Calculated properties

According to rev-vdW-DF2+U, Hg2MgZn3S4Se2 [Pm] (remark: doubtful: it includes the strain energy of another functional's geometry) has a mixing energy relative to HgZn2S2Se and HgMg2S2Se in the R3m structure of 5.496 meV atom⁻¹.